DFT results

a free-standing (011) film of 8 cation layers cut from polar orthorhombic (Pca21) ZrO2 (polar axis c, with 1 HCl taken up on each face per 38 Å² cell) was studied in r2SCAN+rVV10 (remark: not checked against measurements; includes the effect of the field from its faces' net charge; the bare film is only metastable; it may have no barrier to the lower form; only metastable), where its adsorption energy per HCl relative to the bare film (negative if favorable) equals -2.412 eV. Within r2SCAN on r2SCAN+rVV10 geometries, an unsupported (101) nanosheet comprising 12 cationic layers of orthorhombic Pca21-HfO2 (polarization along c, 1 F⁻ adsorbed on the positive surface and 1 O replaced by F on the negative surface per 36 Å² cell) (remark: not checked against measurements; the bare film is only metastable) is found to have a formation energy per surface charge pair from the bare film and HF, with H2O as byproduct (negative values are favorable) of -5.010 eV. an unsupported (011) nanosheet comprising 8 cationic layers of orthorhombic Pca21-Hf0.5Zr0.5O2 (P ∥ c, alt. Hf/Zr planes, 1×2 cell, 1 O²⁻ per 75 Å² relocated from (−) face to (+) face) was studied in r2SCAN+rVV10 (remark: not checked against measurements; the bare film is only metastable), where its E(film with charges on its faces) − E(bare film), per charge pair equals -1.468 eV and its ionization potential change ΔI compared with the bare slab (bulk valence band top to vacuum level, both faces averaged) equals 0.20 eV.